Calculated properties

When the initial uptake of bis(tert-butylimido)bis(dimethylamido)molybdenum after the inhibitor bis(dimethylamino)dimethylsilane (100 Pa; a layer with a one-molecule gap in each cell wherever it stays) on bare Mo(110) as against amorphous SiO2 with 4.1 × 10¹⁴ OH/cm² (precursor at 10 Pa) is calculated with transition-state theory on optB88-vdW//r2SCAN+rVV10 (no better than guessing on published processes) (remark: r2SCAN+rVV10 missed its lab check on sticking probabilities; first steps on ideal surfaces, not a film's selectivity; one patch of a glass that a learned potential made; the slab has a lower form; this approach missed its lab check on selectivity; uptake on Mo(110) is rough; uptake on SiO2 is rough), the log10 of the uptake rate ratio of Mo(110) to SiO2 at 150 °C is 2.4.